DFT results

MgBeC (space group P4/nmm)
functional: HSE06
theoretical E_g: 2.18 eV

CaAl2O4 (space group P21/m)
functional: r²SCAN
static relative permittivity: 9.3

Ba3Bi4O12 (space group Im-3m), (310) surface plane
functional: r²SCAN+rVV10
surface energy σ: 0.96 J/m²

zinc-blende ZnSe (space group F-43m), temperature: 300
functional: HSE06
component of the lattice thermal conductivity tensor along c at 300 K (DFT-HSE06, BTE): 19.20 W/m·K
expt.: thermal conductivity = 19 W/(m K) (sphalerite)

Ge3SiO8 (space group P2_1/c)
functional: r²SCAN
ΔH_f: -2.06 eV per atom

LuCuCdZnTe4 (space group R3m), (11-20) surface
functional: r²SCAN+rVV10
surface energy σ: 0.51 J/m²

D03 Fe3Co (space group Fm-3m), (210) surface plane
functional: r²SCAN
surface energy σ: 2.75 J/m²

TlCdAsSe3 (space group Pmn2_1)
functional: r²SCAN
ρ_calc: 5.60 g/cm3
formation energy ΔE_cp relative to the most competing phases: 23 meV atom⁻¹
atomization energy per atom: 2.70 eV per atom

Sn5SeS4 (space group Cmc2_1), temperature: 300
functional: Boltzmann equation in PET-MAD, on a structure that the potential relaxed and DFT didn't
MLIP-BTE ⟨κ_lat⟩ at 300 K: 1.89 W/m·K
maximum directional lattice thermal conductivity κ_lat at T = 300 K (BTE with MLIP force constants): 3.03 W/m·K
lattice thermal conductivity along the least conductive direction at 300 K (BTE, machine-learned potential): 0.79 W/m·K
highest-to-lowest directional ratio of lattice thermal conductivity κ_l at 300 K obtained by solving the BTE with a machine learning potential (MLP): 3.83
directionally averaged lattice thermal conductivity κ_L of the isotopically pure crystal at 300 K from the phonon BTE with an ML potential: 1.91 W/m·K
mean relative phonon linewidth at 300 K (BTE, machine-learning potential): 2.17 %

Ni4Be3Si2 (space group R-3m), (0001) surface plane, nonmagnetic calculation
functional: PBEsol
surface energy σ: 1.87 J/m²

PbCeTeO6 (space group P2_12_12_1), temperature: 300
functional: r²SCAN
r2SCAN Boltzmann-transport lattice thermal conductivity κ_l along the best-conducting direction at 300 K: 2.14 W/m·K
mean κ_lat at 300 K with no phonon–isotope scattering (r2SCAN phonon BTE): 1.96 W/m·K
four-phonon scattering fraction for heat-carrying modes at 300 K from the Boltzmann transport equation with r2SCAN: 4.3 %
phonon mean free path at which the normalized cumulative κ_L reaches 0.5 (BTE with r2SCAN, T = 300 K): 35.0 nm
r2SCAN phonon thermal conductivity in the a direction at 300 K from Boltzmann transport theory: 2.14 W/m·K
lattice thermal conductivity along the b axis at 300 K (BTE, r2SCAN): 2.04 W/m·K

YSc7O8 (space group Fm-3m)
functional: r²SCAN
compression modulus: 187 GPa